Simulation summary

Y3GeN2 [P6_3/mmc], (10-10) slab | r²SCAN+rVV10 | work function: 2.66 eV
TaFePd6 [P4/mmm], (113) surface | DFT (r2SCAN) | work function: 4.68 eV
Zr3AlO [Cmcm], (010) slab | DFT (r2SCAN) | work function: 3.43 eV
TaFeP [Pnma], (112) slab, NM calculation | DFT (r2SCAN) | work function: 4.41 eV
YGa2 [P6/mmm], (11-20) slab | DFT (r2SCAN) | work function: 4.28 eV
La2PtGe3 [P-3m1], (02-21) slab | DFT (r2SCAN) | work function: 3.48 eV
Fe2MnGa [Immm], (010) slab | DFT (r2SCAN) | work function: 4.35 eV
MoRu2 [C2/m], (101) slab | DFT (r2SCAN) | work function: 4.52 eV